DFT results

the gas-phase dissociative ionization e⁻ + GeMe3(OiPr) → GeMe2(OiPr) + CH3⁺ + 2 e⁻ by PBE0-D3(BJ)//ωB97X-D3(BJ) (remark: not checked against measurements) → thermochemical threshold energy at 0 K 13.29 eV
gas-phase dissociation InEtCl2 → InCl2 + C2H5 by ωB97M-V//ωB97X-D3(BJ) (remark: not checked against measurements) → bond dissociation energy at 0 K 2.51 eV
amorphous SiO2 with 4.1 OH per nm², tricarbonyl(1,3-cyclohexadiene)ruthenium adsorbed on a full inhibitor layer of butylphosphonic acid (bound by BuPO3H2 + OH* → PC4H10O3* + H2O; 3.4 per nm²), 1.45 nm² cell by rev-vdW-DF2//r²SCAN+rVV10 (remark: not checked against measurements; one patch of a glass that a learned potential made; the slab has a lower form) → molecular adsorption energy (negative if bound) -0.68 eV
amorphous indium gallium zinc oxide with an atomic ratio of In:Ga:Zn = 2:1:2, Zn atom (bonded to 4 O; 3.98 Å from the defect) at an O vacancy holding one H (charge +1; as H on metal; the missing O was bonded to 1 In, 1 Ga and 2 Zn; nearest metals Zn at 2.0 Å, Zn at 2.0 Å, Ga at 2.2 Å, In at 2.9 Å and Zn at 3.1 Å) by LAK on r²SCAN geometries (remark: such values missed their lab check; a learned potential made the glass; includes a lasting rearrangement of the glass) → quadrupole coupling C_Q of ⁶⁷Zn -16.9 MHz
B2 OsSi, (001) surface orientation, [100] transport direction, no grain boundaries, purely diffuse surface scattering by r²SCAN + a Boltzmann size-effect model (remark: not checked against measurements; its bulk resistivity comes from a calculation that missed its lab check) → square-wire resistivity at 295 K (5 nm wide) 24.4 μΩ cm, square-wire resistivity at 295 K (10 nm wide) 14.6 μΩ cm, square-wire resistivity at 295 K (20 nm wide) 9.55 μΩ cm
[Co(C3H6NO2)(H2O)4]+ in water, octahedral, quartet, ligand bound by 1 amine N and 1 carboxyl O; ligand, in any protonation state: β-alaninate by ωB97M-V/SMD//B3LYP-D4 with no outer waters → HOMO energy -9.458 eV, LUMO energy (may be a diffuse state) 0.528 eV, continuum solvation energy -399.4 kJ/mol, dipole moment (about the center of mass) 15.63 D
the aqueous cleavage of the Zn-O bond of Zn(OH)(H2O)2-OGa(OH)2(H2O) (a cluster model of an oxide of In, Ga, Zn or Sn, such as IGZO or ITO) by oxalic acid, 3 further explicit waters, etchant at 1 mol/L, a path on which the metal first binds the new group by ωB97M-V/SMD//B3LYP-D4 (remark: this method missed its lab check; the metal has fewer neighbors than in many solids, so may react far more easily than its film; the metal may hold too few waters; ωB97M-V's barriers on metals are below measured ones; forms with a further bridge, which can be much lower, were left out) → Gibbs energy barrier at 25 °C (largest rise from the reactants or any minimum reached first) 27.8 kJ/mol, log10 of the Eyring rate per bond in s⁻¹ (25 °C, 1 mol/L of etchant) 7.9
bare monoclinic HfO2(-111), Cl atom (in Cl2Hf; bonded to Hf) of the adsorbed product of the step HfCl3* → HfCl2* + Cl* (earlier: HfCl4 dissociates at its bond to Cl), coverage 0.76 per nm² by r²SCAN ΔSCF on r²SCAN+rVV10 geometries (remark: its lab check passed, but had no case like this; the product may have lower forms) → core-level Cl 2p3/2 binding energy (from the vacuum level of the adsorbate-free surface, calibrated to one measured line) 203.82 eV
the gas-phase dissociative electron attachment e⁻ + Ni(CO)3(PMe3) → Ni(CO)2(PMe3)⁻ + CO by r²SCAN-D4//ωB97X-D3(BJ) (remark: not checked against measurements; the double hybrid and the other functionals disagree) → thermochemical threshold energy at 0 K 0.90 eV
polar dissociation of an isolated NbO(OH) molecule to NbO⁺ and OH⁻ by electron impact by B2GP-PLYP-D3(BJ)//ωB97X-D3(BJ) (remark: not checked against measurements) → thermochemical threshold energy at 0 K 10.06 eV
Bi substituting for W in free-standing monolayer 2H-WS2 by dielectric-dependent range-separated hybrid r²SCAN → highest stable charge 1 e, lowest stable charge -2 e
Al(CH3)2Cl2 adsorbed on Al-terminated RuAl(100) by r²SCAN+rVV10//rev-vdW-DF2 (remark: the same calculation in rev-vdW-DF2 missed its lab check) → formation energy (against Al(s), CH4(g), HCl(g) and H2(g)) -3.64 eV
V_O near the interface of amorphous HfO2 deposited on monolayer WSe2, 3.5 Å from interface 2 in a-HfO2, coordinated by 4 Hf by HISS (remark: one site in one model; shallow levels aren't counted; a lower structure may be missing) → stable charge across the gap of monolayer WSe2 2 e
regular O site near the interface of a-Al2O3 deposited on bixbyite In2O3(001), 0.1 Å into the amorphous Al2O3 from interface 1, total charge +1, reaction: O-H → H on another O, sought towards the channel's middle by r²SCAN + harmonic transition-state theory (remark: one path at one site in one model; only H's modes are counted, with one too many at the saddle; no tunnelling; not checked against measurements) → kinetic isotope effect on the reverse rate, hydrogen over deuterium (at 125 °C) 1.9, kinetic isotope effect on the reverse rate, hydrogen over deuterium (at 400 °C) 1.5
amorphous In-Ga-Zn oxide (In:Ga:Zn = 1:2:1), In atom (bonded to 6 O at 2.10 to 2.64 Å), defect-free, quenched sample 4 by LAK on r²SCAN geometries (remark: such values missed their lab check, which had only other elements; a learned potential made the glass; the sign means little, as η is near 1) → quadrupole coupling C_Q of ¹¹⁵In -187 MHz
gaseous NbF2Cl3, name: trichlorodifluoroniobium by ωB97M-V without VV10//ωB97X-D3(BJ) → dipole moment 0.01 D
aqueous cleavage of the Si-O bond of Si(CH3)3-OSi(OH)3 (a cluster model of a silylated oxide or low-k film) by HF with acetic acid, 1 M pre-complexed etchant, +3 explicit H2O, associative route by LC-ωPBE-D3(BJ)/SMD//B3LYP-D4 (remark: this method missed its lab check) → Gibbs energy of the reactant complex relative to the separated reactants (25 °C) 11.5 kJ/mol, Gibbs energy of the first transition state relative to the separated reactants (Si-F forms and 2 H transfers, 25 °C) 90.7 kJ/mol, Gibbs energy of the intermediate relative to the separated reactants (adduct, 25 °C) 91.4 kJ/mol, Gibbs energy of the second transition state relative to the separated reactants (Si-O breaks and 3 H transfers, 25 °C) 94.2 kJ/mol, Gibbs energy of the product complex relative to the separated reactants (25 °C) 14.5 kJ/mol
Pd2B in No. 58, after r2SCAN structural relaxation, unit cell with c < a < b by PBEsol + Boltzmann transport with a constant mean free path (remark: not checked against measurements) → transverse orbital magnetoresistance Δρ/ρ (averaged over three axes, with field times mean free path at 100 T nm) 0.43 %, transverse orbital magnetoresistance Δρ/ρ (averaged over three axes, with field times mean free path at 1000 T nm) 15 %, longitudinal orbital magnetoresistance Δρ/ρ (averaged over three axes, with field times mean free path at 100 T nm) 0.14 %, longitudinal orbital magnetoresistance Δρ/ρ (averaged over three axes, with field times mean free path at 1000 T nm) 6.3 %
GaAs (F-43m) with Cd on 1.56% of the Ga sites (3.4×10²⁰ cm⁻³), periodic array of neutral dopants, at the undoped r2SCAN lattice, no spin-orbit coupling by LAK on r²SCAN geometries (remark: not checked against measurements) → number of free holes per dopant 1
Mo(NH)F3(a) + H(a) → Mo(NH)F2(a) + HF(a) step on a β-Mo2N(001) slab with both Mo and N in the terminating layer by RPBE//rev-vdW-DF2 (remark: this method puts whole depositions too far uphill) → reaction energy (each species adsorbed separately) 1.53 eV
interstitial H near the interface of SiO2 on Si(110), 7.7 Å into the Si from interface 1, bonded to 2 Si at charge +1, bonded to 1 Si at charge -1 by HSE06 (remark: one site in one model; a metastable level; this method missed its lab check; includes rebonding) → vertical level above valence band of Si (charge -1 to 0) 0.33 eV, relaxation energy after the vertical transition (charge -1 to 0) 0.28 eV, mass-weighted displacement ΔQ between the charge states (0/-1) 5.2 amu^½ Å
reaction MoCp(CO)2(NO)* → Mo(cyclo[CCHCHCHCH])(CO)2(NO)* + H* on Mo(110) precovered with 4.6 H per nm², surface cell area 1.75 nm² by RPBE//rev-vdW-DF2 (remark: the barrier may be too high, as the path starts above the reactants' lowest state) → activation barrier from the adsorbed reactant 1.51 eV, energy of the transition state relative to the gas-phase reactant -1.91 eV, energy of the transition state less that on the clean surface, both relative to the gas -0.71 eV
the reaction 1/2 [RhCl(CO)2]2(g) + 1/4 Si2H6(g) → Rh(s) + 1/2 SiCl2(g) + 2 CO(g) + 3/4 H2(g) by RPBE//rev-vdW-DF2 (remark: this method missed its lab check, putting depositions too far uphill) → electronic reaction energy 1.59 eV, reaction free energy with each gas at 1 bar (200 °C) -0.20 eV, reaction free energy with each gas at 1 bar (300 °C) -0.54 eV, reaction free energy with each gas at 1 bar (400 °C) -0.87 eV
zircon-type HfSiO4, N_O-H_i complex, charge -1, spin 1/2, about C1 symmetry, nucleus: Hf with 8 O at 2.18 to 2.31 Å, with the most spin by HSE06 (remark: hardly checked against measurements for such a metal; this charge is never the stable one; the orbital term is left out, and may be large; the isotropic part lacks core polarization) → isotropic ¹⁷⁷Hf hyperfine coupling a -132 MHz, axial ¹⁷⁷Hf hyperfine coupling b (A∥ = a + 2b) -19.1 MHz